First-principles data

sapphire (aluminium oxide), (0001) facet
functional: r²SCAN+rVV10
EA (semi-local DFT): -0.02 eV
E_vac − E_VBM (semilocal DFT): 6.81 eV
expt.: Al2O3 (amorphous): electron affinity = 3 eV

wolframite-type scandium orthoniobate [P2/c], (010) facet
functional: r²SCAN+rVV10
EA (semi-local DFT): 3.36 eV
E_vac − E_VBM (semilocal DFT): 7.36 eV

orthorhombic Ba2OBr2 [Ibam], (010) facet
functional: r2SCAN
EA (semi-local DFT): 1.64 eV
E_vac − E_VBM (semilocal DFT): 5.38 eV

rhombohedral MgBa2B6O12 [R-3], (01-15) facet
functional: r²SCAN+rVV10
EA (semi-local DFT): 0.70 eV
E_vac − E_VBM (semilocal DFT): 6.85 eV

monoclinic Sr4LaO10B3 [Cm], (010) facet
functional: r²SCAN+rVV10
remark: from the mean of two faces 0.4 eV apart; a learned potential puts a cut that couldn't be used 0.27 J/m² lower
EA (semi-local DFT): 0.89 eV
E_vac − E_VBM (semilocal DFT): 5.46 eV

monoclinic Ga2Si2O7 [P21/c], (100) facet
functional: r²SCAN+rVV10
EA (semi-local DFT): 4.47 eV
E_vac − E_VBM (semilocal DFT): 9.06 eV

orthorhombic AlAc3S6 [Cmc21], (110) facet
functional: r²SCAN+rVV10
remark: about 0.5 eV less on a face of like energy
EA (semi-local DFT): 2.74 eV
E_vac − E_VBM (semilocal DFT): 5.54 eV

monoclinic In2HgCu2S5 [Cm], (010) facet
functional: r²SCAN+rVV10
EA (semi-local DFT): 4.91 eV
E_vac − E_VBM (semilocal DFT): 4.98 eV

monoclinic HgCu2GeTeS3 [Cm], (110) facet
functional: r²SCAN+rVV10
remark: from the mean of two faces 0.6 eV apart; a learned potential puts a cut that couldn't be used 0.08 J/m² lower
EA (semi-local DFT): 4.46 eV
E_vac − E_VBM (semilocal DFT): 4.80 eV

tetragonal Al2BeSiN4 [I-42m], (110) facet
functional: r²SCAN+rVV10
remark: from the mean of two faces 1.2 eV apart
EA (semi-local DFT): 2.68 eV
E_vac − E_VBM (semilocal DFT): 6.68 eV

Pb2CdTeO6 [C2/c], (100) surface
functional: r2SCAN
remark: about 0.5 eV more on a face of like energy
EA (semi-local DFT): 3.17 eV
E_vac − E_VBM (semilocal DFT): 5.72 eV

orthorhombic MoY2Te3O12 [Pnma], (100) facet
functional: r²SCAN+rVV10
EA (semi-local DFT): 3.57 eV
E_vac − E_VBM (semilocal DFT): 6.85 eV

orthorhombic MoYO3 [Pnma], (121) facet
functional: r²SCAN+U+rVV10
remark: about 0.6 eV less on a face of like energy
EA (semi-local DFT): 1.84 eV
E_vac − E_VBM (semilocal DFT): 4.94 eV

cubic Zn3CdS4 [P-43m], (110) facet
functional: r²SCAN+rVV10
EA (semi-local DFT): 4.02 eV
E_vac − E_VBM (semilocal DFT): 6.31 eV

monoclinic WZn2O4 [C2/c], (010) facet
functional: r²SCAN+U
EA (semi-local DFT): 4.27 eV
E_vac − E_VBM (semilocal DFT): 5.74 eV

tetragonal Ca2Ge7O16 [P-4b2], (201) facet
functional: r2SCAN
remark: about 1.2 eV more on a face of like energy
EA (semi-local DFT): 3.49 eV
E_vac − E_VBM (semilocal DFT): 7.34 eV